PET-OMAD-S (machine-learned potential) predicts that the P_Te defect in Y4As3Te (space group Pmmm) (1-in-4 replacement) has a substitutional energy of -0.6 eV. MACE-MPA-0 (machine-learned potential) gives the Mn_Co defect in CsCl-type cobalt monosilicide (1-in-16 replacement) a substitutional energy of -0.6 eV. GGA-PBEsol predicts that Mg substituting for Li (site 1 of 3) in Li2PtO3 (space group C2/m) (1 in 12) has a substitutional energy of 0.0 eV. GGA-PBEsol predicts that the W_V defect in V2Pd9Al (space group P4/mmm) (1-in-8 replacement) has a substitutional energy of 0.8 eV. SevenNet-l3i5 (machine-learned potential) predicts that the Na_Sr defect (10-fold site) in Sr3TiO5 (space group I4/mcm) (1-in-12 replacement) has a substitutional energy of 3.2 eV. HSE predicts that the Zn_Mg defect in Ca3Mg2Ag (space group P4/mmm) (1-in-8 replacement) has a substitutional energy of -0.1 eV. GGA-PBEsol predicts that the As_Si defect (site 2 of 3) in VNi2Si3 (space group R3m) (1-in-12 replacement) has a substitutional energy of 0.8 eV. GGA-PBEsol gives the Pt_Pd defect (site 1 of 2) in TiAl3-type Pd3In (1-in-24 replacement) a substitutional energy of 0.2 eV. r²SCAN gives the Mg_Cd defect in ordered Cd0.25Zn0.75O (space group Pmn21) (1-in-4 replacement) a substitutional energy of -3.3 eV. vdW-DF-C09 gives Cu substituting for V in tetragonal LaVO4 (space group I41/amd) (1 in 6) (remark: doubtful: it includes the strain energy of another functional's geometry) a substitutional energy of 11.9 eV. MACE-MPA-0 (machine-learned potential) gives Zn substituting for Ga (site 3 of 7) in Mg3Ga13 (space group Amm2) (1 in 26) a substitutional energy of 0.1 eV. GGA-PBEsol gives the Ga_In defect in Zr5InPb3 (space group P63/mcm) (1-in-4 replacement) a substitutional energy of -0.9 eV. r²SCAN gives the Sn_Al defect (next to 2 As and 2 P) in Ga4Al2P3As3 (space group Pm) (1-in-4 replacement) a substitutional energy of 2.3 eV. PET-OMat-S (machine-learned potential) gives the In_Al defect in Fe4AlSi3 (space group P4/mmm) (1-in-4 replacement) a substitutional energy of 3.0 eV. optPBE-vdW gives the Sb_As defect (site 2 of 2) in Sc5As4Se (space group C2/m) (1-in-12 replacement) (remark: doubtful: it includes the strain energy of another functional's geometry) a substitutional energy of 1.2 eV. MACE-MPA-0+D3(BJ) (machine-learned potential) predicts that the Sn_Ga defect (4-fold site) in Ga2Al4N3P3 (space group P3m1) (1-in-8 replacement) has a substitutional energy of 1.4 eV.